Crystal, System, Method, Remark, ω_harm (intensity-weighted mean) [cm⁻¹]
alpha-cristobalite SiO₂ (101) surface carrying 4.9 × 10¹⁴ single silanols/cm², "band of the rock of CH3 bonded to C (mixed with the rock of CH2 bonded to C and O; the 3rd highest in wavenumber of 3 such; 3 modes per cell) at the reacting site after the step O-H* + Hf(OEt)4 → O-Hf(OEt)3* + EtOH, 1.6 nm² cell", GGA-PBEsol, such values missed their lab check in r2SCAN+rVV10; the product may have lower forms, 771